At the PBEsol level, boron substituting for silicon (site 2 of 2) in alpha-Si3N4 (1-in-12 replacement) shows a lattice constant a of 7.731 Å, a lattice constant c of 5.569 Å, a mean distance from the doped site to its 4 nearest neighbours of 1.599 Å and a change in volume per atom of -2.820 %.
At the PW91 level, a sheet of SnGeO4 shows an ionization energy of 8.47 eV.
At the PBE level, HfTaNb4N6 (space group Pm) shows a density of states within about 0.4 eV of the Fermi level of 0.283 states/eV per atom.
At the PBEsol level, neutral molybdenum on the tungsten site in a sheet of WMo2S6 (simulation box of 36 atoms) shows an ionization energy of 5.92 eV.
At the PBEsol+D3(BJ) level, Al4SbAs2P (space group P-42m) shows an electron effective mass of 0.15 electron masses.
According to PBE+D3, Au3Cu (space group Pm-3m) (remark: doubtful) has a mean Fermi velocity of 8.342 10⁵ m/s.
According to PBE, a (11-20) slab of InGaAsSb (space group R3m) (8.8-Å-thick slab) has an electron affinity of 4.00 eV.
At the r2SCAN level, a neutral carbon vacancy in Nb2C (space group P-3m1) (27-atom supercell at -1% equibiaxial strain parallel to (0001), Nb-rich growth conditions) shows a formation energy of 1.29 eV.
At the r2SCAN+D3(BJ) level, a neutral aluminum vacancy in beta-AlH3 (64-atom supercell, Al-rich conditions) (remark: doubtful: it includes the strain energy of another functional's geometry) shows a formation energy of 8.59 eV.
At the r2SCAN+D3(BJ) level, a sheet of 1T-SnS2 (layer count 1) shows an electron affinity of 5.16 eV. In the lab, SnS2 (P-3m1) shows an electron affinity of 4.2 eV.
At the SevenNet-0+D3(BJ) (machine-learned potential) level, Hf2TiSnO8 (space group Immm) shows a formation energy of -3.01 eV per atom.
At the PET-MAD-S 1.6 (machine-learned potential) level, CdZn4S4Se (space group R3m) shows a shear modulus (Hill average) of 27.61 GPa, a Young's modulus (Hill average) of 72.90 GPa, an elastic constant C11 of 109.9 GPa, an elastic constant C12 of 46.51 GPa, an elastic constant C13 of 42.27 GPa and an elastic constant C33 of 126.8 GPa.